crystal; space group; functional; remark; result
monoclinic nickel tantalate (NiTa₂O₆); C2/m; GGA-PBEsol; -; electron band mass 3.91 m0
trigonal Nb₂Mo₂SSe₇; P3m1; r2SCAN+rVV10; without LO-TO splitting; highest phonon wavenumber at q = 0 (without LO–TO splitting) 415 1/cm
SnMoO4; I41md; BLYP; not the ground state; calculated band gap 0.00 eV
CaScGa; P63/mmc; HSE06 hybrid DFT; -; V/N 23.9 Å³/atom